DFT results

TASK gives an O vacancy near the interface of HfO2/SiO2 on Si(001) (model 2) (0.6 Å into the amorphous SiO2 from interface 3, the second interface of SiO2 with HfO2, at a site bonded to 1 Hf + 1 Si) (remark: one site in one model; one charge is only metastable; a nearby site is lower; a lower state of another sort isn't counted; the same calculation in HSE06 missed its lab check) a thermodynamic transition level ε(+2/+1) relative to the Si valence band maximum of -0.24 eV and a thermodynamic transition level ε(+2/0) relative to the Si valence band maximum of -0.23 eV.

HSE predicts that B interstitial close to the Si(001)/Si4O5N2 interface (0.5 Å into the amorphous Si4O5N2 from interface 2, bonded to 1 O + 2 Si at charge +1, bonded to 1 N + 1 O + 1 Si at charge -1) (remark: one site in one model; one charge is only metastable; its depth differs with its charge; this method missed its lab check) has a thermodynamic transition level ε(+1/0) relative to the Si valence band maximum of 1.27 eV, a thermodynamic transition level (+1/0), energy below the conduction band minimum of Si of -0.14 eV, a (+1/0) charge transition level above the a-Si4O5N2 VBM of 3.49 eV and an EC − Et (+1/0, a-Si4O5N2) of 2.51 eV.